First-principles data

* NaHgSe (space group C2/m, No. 12), (010) surface plane, d_slab = 10.7 Å: PBEsol EA 3.36 eV
* ordered Cs0.5Rb0.5CdP (space group P-3m1, No. 164), (11-20) surface plane, d_slab = 4.4 Å: PBEsol EA 1.18 eV
* Mo3S5Te (space group Cm), sheet, 2 layers: rVV10 (remark: doubtful) EA 3.96 eV
* Zr2Sn3S7Se3 (space group Cm), sheet, 1 layer: HISS EA 5.17 eV
* BaPtTeO6 (space group P312, No. 149), (11-20) surface plane, d_slab = 10.5 Å: r2SCAN (remark: doubtful: the cells may differ in a second way, such as a distortion that only some of them made, so their differences needn't come from the stated change) EA 4.60 eV
* ordered GeSe0.5Te0.5 (space group P21/m, No. 11), isolated sheet, 2-layer: rev-vdW-DF2 EA 4.05 eV
* BeZn3Se4 (space group R3m), (11-20) surface, 3.9 Å film: r²SCAN+rVV10 EA 2.97 eV
* orthorhombic TlO4Cl (space group Pnma, No. 62), (001) surface plane, d_slab = 7.5 Å: HSEsol+SOC EA 2.56 eV